First-principles data

Crystal & System & Functional & Remark & Lower limit of log10 of the uptake rate on TiN(100) over that on SiO2 (150 °C) & Lower limit of log10 of the uptake rate on TiN(100) over that on SiO2 (250 °C) & Lower limit of log10 of the uptake rate on TiN(100) over that on SiO2 (350 °C) & Upper limit of log10 of the uptake rate on TiN(100) over that on SiO2 (150 °C) & Upper limit of log10 of the uptake rate on TiN(100) over that on SiO2 (250 °C) & Upper limit of log10 of the uptake rate on TiN(100) over that on SiO2 (350 °C) \\
\hline
bare (100) face of TiN vs. amorphous SiO₂ with 4.1 OH per nm² & initial uptake of bis(cyclopentadienyl)dihydridomolybdenum after the inhibitor butanethiol (100 Pa; a full layer wherever it stays), precursor gas at 10 Pa & transition-state theory on rev-vdW-DF2//r2SCAN+rVV10 (no better than guessing on published processes) & this method missed its lab check on sticking probabilities; first steps on ideal surfaces, not a film's selectivity; one patch of a glass that a learned potential made; the limits are for a further step that takes 1 s or no time; the slab has a lower form; this approach missed its lab check on selectivity; uptake on SiO2 may be too high; uptake on TiN(100) is rough & -92.5 & -74.9 & -60.9 & -49.4 & -40.0 & -33.7 \\